First-principles data

compound  symmetry  method  remark  conduction-band effective mass [m_e]
SbNS2Cl6  No. 71  r2SCAN+D4  doubtful  2.38